With DFT-HSE06, we obtain for a B dopant on a Mg site neighboring a Li dopant on a Mg site in MgO (charge +1, spin 1/2, about Cs symmetry, nucleus: O with 6 Mg at 2.08 to 2.14 Å, 2.89 Å from the atom with the most spin, mean of 2 alike) (remark: HSE06, which gave the structure, may spread the hole too far) a p-projected spin magnetization within the atom's PAW sphere of 0.032 electrons. With DFT-r2SCAN, we obtain for an excess nitrogen atom in a-TiN (in one cell, at the highest saddle of the easiest endless path, with nearby atoms N 1.40, Ti 2.01, Ti 2.04, Ti 2.54 Å away) (remark: a learned potential made the glass; no mode is imaginary here, as the unstable one also moves the host) a N vib. freq. (lowest of 3, fixed host) of 286 cm⁻¹, a second-highest of the three vibrational frequencies of N in the frozen host of 393 cm⁻¹ and a vibrational frequency ν_max of N (highest of 3 modes, fixed host) of 728 cm⁻¹. With DFT-r2SCAN, we obtain for GeTe (No. 160) (polar rhombohedral structure, in uniaxial strain normal to (11-20), lateral lattice held) (remark: past the first instability in r2SCAN) a volume change at 24% tensile strain of 24.0 %, a volume change at 27% tensile strain of 27.0 % and a volume change at 30% tensile strain of 30.0 %. With HSE06 on r²SCAN geometries, we obtain for substitutional Ga on the In site at the P-core 90° Shockley partial in InP (No. 216) (Burgers vector 1/6⟨112⟩, line along ⟨110⟩, glide plane (111), core structure: glide set, with the double-period reconstruction, one defect per 16.7 Å of line) (remark: the same calculation in r2SCAN missed its lab check in Si) a segregation energy to the dislocation with EF at VBM + 0.55 eV, sign chosen so that positive means attraction of 0.19 eV and a segregation energy to the dislocation with EF at VBM + 1.35 eV, sign chosen so that positive means attraction of 0.19 eV. With DFT-r2SCAN, we obtain for H interstitial in 1:1:1 (In:Ga:Sn) amorphous In-Ga-Sn oxide (q = +1, H attached to an O that binds Ga at 2.12 Å, In at 2.28 Å and In at 2.28 Å, with the second-nearest O 2.47 Å from H) (remark: a learned potential made the glass; this method's wavenumbers just missed their lab check) a harmonic ν(O-H) of 3658 cm⁻¹, an O–H bond length of 0.972 angstrom and a net charge on H by Bader partitioning of 0.57 e. Calculations on gaseous NbO(OH)3 (name: trihydroxooxoniobium) with binary-encounter-Bethe (BEB) theory on G0W0 levels//ωB97X-D3(BJ) (remark: not checked against measurements) yield a maximum total electron-impact ionization cross section of 12.1 Å² and an electron energy at the peak of the ionisation cross section of 92 eV. With DFT-PBEsol, we obtain for the band of the Si-O stretch of OH bonded to In and Si (mixed with the motion of the slab's own bonds; one mode per cell) at the reacting site before the step In-O-H* + HfCl4 → In-O-HfCl3* + HCl (earlier: InMe3 binds at O-H and loses Me as CH4, then H2O replaces the grafted group's Me with OH, releasing CH4 (twice)) on hydroxylated (101) face of α-cristobalite SiO₂ with 4.9 OH nm⁻² present as single silanols (slab model with a cell area of 1.6 nm²) (remark: such values missed their lab check in r2SCAN+rVV10) an ω_harm of 821 cm⁻¹. Calculations on an excess nitrogen atom in a-Al₆₀Ti₄₀ (in one cell, at the most stable site, with nearby atoms Al 1.99, Ti 2.03, Ti 2.03, Al 2.05, Ti 2.21, Ti 2.26 Å away) with DFT-r2SCAN (remark: a learned potential made the glass) yield a N vib. freq. (lowest of 3, fixed host) of 381 cm⁻¹, a second-highest of the three vibrational frequencies of N in the frozen host of 473 cm⁻¹ and a vibrational frequency ν_max of N (highest of 3 modes, fixed host) of 564 cm⁻¹. With optB88-vdW on rev-vdW-DF2 geometries, we obtain for an ordered monolayer of the sulfonic acid C4H10O3S (R-SO3H → RSO3* + H*, R = butyl, H* on a surface anion) on bare RuO₂(110) surface (molecules packed at 5.1 per nm², 2 to a cell) (remark: not checked against measurements; r2SCAN+rVV10's magnetism here may be an artefact; not every molecule is bonded to the surface; without spin, though the layer may be magnetic) a grafting energy per molecule from the vapour onto the ungrafted surface (favourable when negative) of -2.39 eV. With PBEsol on r²SCAN geometries, we obtain for an extra iridium atom in phosphosilicate glass with a 1:8 P-to-Si ratio (EF = (E_VBM + E_CBM)/2) (remark: not checked against measurements; the glass is a bond-switching model) a lowest-energy charge state of 0.00 e. With DD-PBE0 on HSE06 geometries, we obtain for W on Hf's site next to a vacancy of O in HfZrO4 (Pc) (polar orthorhombic phase, Hf and Zr in alternate (001) planes, charge -1, spin 1/2, on the O site with 1 Hf and 2 Zr at a mean 2.11 Å, about C1 symmetry, nucleus: Zr with 7 O at 2.03 to 2.32 Å, 3.44 Å from the atom with the most spin) (remark: not checked against measurements; this charge is never the stable one; the ground state is unsure) a CQ(⁹¹Zr) of -25.8 MHz. With HSE06 ΔSCF on r²SCAN geometries, we obtain for a Ga atom (with a share of the trapped electrons; neighbours O at 1.82, 1.92 and 2.02 Å; nearest metal Ga at 2.56 Å; 1.54 Å from the defect) at an O vacancy (charge 0; the missing O was bonded to 3 Ga; nearest metals Ga at 1.5 Å, Ga at 1.8 Å, Ga at 2.4 Å, Ga at 2.9 Å and In at 3.6 Å) in amorphous In-Ga oxide (In:Ga = 1:5) (remark: not checked against measurements; a learned potential made the glass) a gallium 2p core-level binding energy minus its mean value in the film without defects of -0.49 eV. Calculations on an O atom (neighbours Ga at 1.83 Å (which has 4 O), Ga at 1.89 Å (4 O), Zn at 2.18 Å (5 O), In at 2.50 Å (6 O); 3.86 Å from the defect) at an O vacancy (charge +2; the missing O was bonded to 3 Ga; nearest metals Ga at 1.9 Å, Ga at 2.1 Å, Ga at 2.4 Å, Ga at 3.3 Å and Ga at 3.3 Å) in amorphous phase of In-Ga-Zn-O with 1:3:2 cation stoichiometry (1 eV smearing, energy calibration from the experimental ZnO peak position) with r²SCAN with half a core hole (remark: such values missed their lab check; a learned potential made the glass; includes a lasting rearrangement of the glass) yield an E_onset (O K-edge, σ = 0.25 Mb) of 532.48 eV, an O K-edge XAS centroid (528–548 eV) of 538.75 eV, an O K-edge XANES peak energy (peak 1 of 3) of 535.1 eV, a hν at the 2nd of 3 O K-edge absorption maxima of 537.6 eV and an O K-edge XANES peak position (peak 3 of 3) of 540.9 eV. Calculations on a metal-ferroelectric-metal stack of (111)-oriented Pca2_1 ZrO₂ and Ag(111) electrodes at zero bias (6 cation monolayers, single-domain state, abrupt contacts to face-centred cubic Ag strained onto the film, P defined relative to centrosymmetric cubic fluorite) with RPBE on r²SCAN+rVV10 geometries (remark: not checked against measurements; the electrode is strained by up to 6.2%) yield an out-of-plane electric field in the film (negative when opposite to the polarization) of -3.1 MV/cm. Calculations on a Zn atom (bonded to 4 O; 3.43 Å from the defect) at interstitial H (charge +1; as a hydroxyl; nearest metals Zn at 2.3 Å, In at 2.4 Å, Ga at 2.6 Å, In at 2.6 Å and Ga at 2.8 Å) in amorphous phase of In-Ga-Zn-O with 1:2:1 cation stoichiometry with DFT-r2SCAN (remark: such values missed their lab check; a learned potential made the glass) yield a ⁶⁷Zn quadrupole coupling C_Q (eQV_zz/h) of 24.1 MHz and a ηQ of 0.62. With optB88-vdW//rev-vdW-DF2, we obtain for the reaction Rh(C2H4)2(acac)* → Rh(C2H4)2* + acac* on Rh(211) precovered with 11.2 H per nm² (1.78 nm² cell, acac: acetylacetonate) (remark: the same calculation in rev-vdW-DF2 missed its lab check on clean surfaces' barriers) a barrier height from the adsorbed reactant to the transition state of 0.46 eV, an apparent activation barrier, referenced to the gas-phase reactant of -1.51 eV and a ΔΔE_TS (covered − clean, each vs. gas phase) of 0.89 eV. With PBE0-D3(BJ)//ωB97X-D3(BJ), we obtain for the gas-phase ion-pair formation e⁻ + La(OH)(OEt)2 → La(OEt)2⁺ + OH⁻ + e⁻ (remark: not checked against measurements) a 0 K thermochemical threshold energy of 8.13 eV. With r²SCAN ΔSCF on HSE06 geometries, we obtain for an Al atom (bonded to 3 O at 1.79 to 1.89 Å and 1 Al at 2.73 Å; 1.5 Å from the defect's centre; 2.1 Å into the amorphous Al2O3 from the interface) at an O vacancy (charge 0; 2.6 Å into the amorphous Al2O3 from the interface) in a stack of amorphous Al₂O₃ on an amorphous SiO₂ substrate (remark: atoms' shifts narrowly missed their lab check; one small model of the interface; the frozen core made Al's shifts 12% off in test molecules) an Al 2p CLS vs. the same atom with the defect absent of -1.02 eV. Calculations on an O atom (bonded to C; one of 2 alike) of intact adsorbed tricarbonyl(1,3-cyclohexadiene)ruthenium on hydroxyl-covered monoclinic ZrO₂(1̄11) with a bridging OH density of 4.5 × 10¹⁴ cm⁻² (surface concentration Γ = 0.75 nm⁻²) with r²SCAN ΔSCF on r²SCAN+rVV10 geometries (remark: its lab check passed, but had no case like this) yield an EB(O 1s) (adsorbate-free surface E_vac = 0, calibrated to one experimental line) of 538.83 eV, an O 1s BE shift from the substrate signal of 4.17 eV, an initial-state contribution to the O 1s core-level shift relative to the substrate peak of 3.16 eV and an O 1s XPS shift due to final-state effects, measured from the substrate's own peak of 1.01 eV. Calculations on polar o-phase (Pca21) ZrO₂ containing uncompensated O vacancies at a site concentration of 1.56% (coherent with the polar phase's (001) plane at 0% biaxial strain, in its own energetically preferred orientation, Zr₃₂O₆₃ simulation cell) with DFT (LDA) (remark: not checked against measurements) yield a ΔE relative to the polar Pca2_1 film of 0.0 meV per formula unit. Calculations on the reaction Cu(acac)2* → Cu(acac)* + acac* on Al-terminated θ-CuAl2(001) precovered with 1.6 acac per nm² (1.83 nm² cell, acac: acetylacetonate) with harmonic transition-state theory on RPBE//rev-vdW-DF2 (remark: the surface itself rearranges; the layer rearranges into a higher form than its reference, and a lower one may exist; an adsorbed state may be short-lived; it may split as it lands; the saddle has no imaginary mode on a rigid slab; the saddle is mainly another motion than the bond's breaking; may be too fast, as any rise to the separated fragments isn't counted) yield a log10 of the forward rate constant in s⁻¹ at 200 °C of 13.0, a log10 of the forward rate constant in s⁻¹ at 300 °C of 13.1 and a log10 of the forward rate constant in s⁻¹ at 400 °C of 13.1. Calculations on the abstraction AlH(CH₃)₂(g) + O(g) → AlH(CH₂)(CH₃)(g) + OH(g) with PBE0-D3(BJ)//ωB97X-D3(BJ) yield a heat of reaction ΔH at 298 K of -23.7 kJ mol⁻¹. Calculations on the gas-phase reaction of In(CH₃)₃ with HN(CH₃)₂ to form In(N(CH₃)₂)(CH₃)₂ by proton transfer and CH₄ elimination with CCSD(T)//ωB97X-D3(BJ) yield a heat of reaction ΔH at 298 K of -54.0 kJ mol⁻¹. Calculations on the reaction Si3H8* → SiH3SiH2SiH2* + H* on Ni/Si-terminated NiSi(111) precovered with 6.9 Cl per nm² (1.16 nm² cell) with rev-vdW-DF2 (remark: this method missed its lab check on clean surfaces' barriers; it binds differently on the clean surface) yield a ΔΔE_TS (covered − clean, each vs. gas phase) of 0.36 eV. Calculations on C_O near the a-SiO₂/a-InGaZnO₄ interface (1.7 angstroms inside the InGaZnO₄ (amorphous) from interface 1) with TASK (remark: one site in one model; one charge is only metastable; the glass itself may hold the carrier; includes a wider rearrangement of the stack; the same calculation in HSE06 missed its lab check) yield a (+1/0) charge transition level above the VBM of amorphous InGaZnO₄ of 2.56 eV. Calculations on one impact of a neutral 50 eV Kr atom on p(2×2) asymmetric-dimer model of clean Si(100) (at normal incidence, lateral offsets 1.79 Å from Si at the top and 0.84 Å from Si 1.4 Å down from the top, surface at 0 K, at F_max on the projectile) with DFT-r2SCAN (remark: not checked against measurements; one trajectory, not a mean) yield a P.E. w.r.t. the resting slab and a non-interacting projectile of 12.73 eV. With optB88-vdW//rev-vdW-DF2, we obtain for the reaction Ti(N(CH3)2)4* → Ti(N(CH3)2)3* + N(CH3)2* on Si/Ti-terminated C54-TiSi2(131) (axes a < b < c) (remark: the same calculation in rev-vdW-DF2 missed its lab check; no saddle, as the path falls straight to the products) a ΔE_max of the proposed path vs. adsorbed reactant of 0.03 eV and a highest energy on the proposed pathway, relative to the vapor-phase reactant of -2.87 eV. Calculations on a Zr atom (bonded to 6 O at 2.08 to 2.40 Å and 1 N at 2.10 Å; bonded to the added N; 2.7 Å into the orthorhombic Hf0.5Zr0.5O2 from the electrode's outer plane that the polarization points away from) at N on O's site (1.3 Å outside the electrode's outer plane that the polarization points away from) in a stack of TiN(111)/orthorhombic Hf₀.₅Zr₀.₅O₂/TiN(111) stack with 5.6 additional O atoms per nm² with PBEsol ΔSCF on r²SCAN geometries (remark: atoms' shifts narrowly missed their lab check; one small model of the interface; the oxide has a head-to-head domain wall; a final state screened by an electron from the metal, up to 1 eV under the poorly screened one; the oxide's binding energies are probably too high) yield an offset of the solid's Fermi-referenced Zr 3d binding energy from the vacuum-referenced Zr 3d ionization energy of gaseous ZrF₄ of -9.19 eV. Calculations on the aqueous cleavage of the Si-N bond of Si(OSi(OH)3)(OH)2-NHSiH3 (a cluster model of nitride with silica on it) by H2F3⁻ (3 further explicit waters, etchant at 1 mol/L, associative path) with LC-ωPBE-D3(BJ)/SMD//B3LYP-D4 (remark: this method missed its lab check) yield a relative Gibbs energy of the pre-reactive complex (25 °C, separated reactants as zero) of 16.2 kJ mol⁻¹, a G(TS1) − G(separated reactants) for Si–F formation at 25 °C of 41.7 kJ mol⁻¹, a ΔG(separated reactants → intermediate adduct) at 25 °C of -19.3 kJ mol⁻¹, a Gibbs free energy of TS2 (Si–N bond cleavage) relative to the separated reactants at 25 °C of -3.6 kJ mol⁻¹ and a free energy of the product complex with respect to the isolated reactants at 25 °C of -50.3 kJ mol⁻¹. Calculations on P migration by the interstitial mechanism in W (Pm-3n) (under 1 bar each of PH3 and H2, as if the solution stayed dilute and no compound formed) with r²SCAN + harmonic transition-state theory (remark: not checked against measurements) yield a base-10 logarithm of the permeability in atoms per meter per second at 100 °C of -35.9, a base-10 logarithm of the permeability in atoms per meter per second at 400 °C of -9.6 and a base-10 logarithm of the permeability in atoms per meter per second at 800 °C of 2.7. Calculations on aqueous [La(C2HO4)(H2O)7]²⁺ (capped square antiprismatic, singlet, ligand bound by 2 carboxyl O, protonated at carboxyl O; ligand, in any protonation state: oxalate) with B3LYP-D4/C-PCM with no outer waters yield a distance from the most positive H to its bonded O atom of 0.983 angstrom, a vibrational zero-point energy of 531.2 kJ mol⁻¹ and a CN of La of 9. Calculations on an ordered monolayer of the carboxylic acid C13H26O2 (R-COOH → RCOO* + ½ H2, R = dodecyl) on bare TiC(100) surface with BEEF-vdW on rev-vdW-DF2 geometries (remark: this kind of calculation missed its lab check) yield a packing density with the lowest energy per molecule among 3.57, 4.29 and 5.36 of 4.29 molecules/nm².